1. Pb4CGe3 (space group P3m1): r²SCAN+rVV10 electronic density of states near the Fermi level (within about 0.2 eV) 0.272 states/eV per atom
2. BeCd2ZnTe4 (space group R3m): SG4 (remark: doubtful) direction-averaged optical dielectric constant 8.767, static refractive index n(0) averaged over directions 2.961
3. BaAu2SiSe2Te2 (space group C2): r²SCAN+D3(BJ)-ATM orientationally averaged effective hole mass (harmonic average) 0.500 m0
4. Ga2SeTe2 (space group Imm2), +2% isotropic strain within the (001) plane: PBEsol (remark: doubtful) direction-averaged optical dielectric constant 10.37, static refractive index n(0) averaged over directions 3.219
5. MnCoP4 (space group P2/m): TM (remark: doubtful: it includes the strain energy of another functional's geometry) formation energy -0.55 eV per atom
6. WMo2Cr (space group F-43m), -1.5% biaxial strain in the (001) plane: LAK elastic strain energy 12.38 meV atom⁻¹, direction-averaged in-plane stress σip (positive for tension) -8.711 GPa
7. BaSrZnSeO6 (space group F-43m): MACE-MPA-0+D3(BJ) (machine-learned potential) volume per atom 12.5 Å3/atom
8. FeNi5 (space group P4/mmm): MACE-MPA-0 (machine-learned potential) incompressibility 202 GPa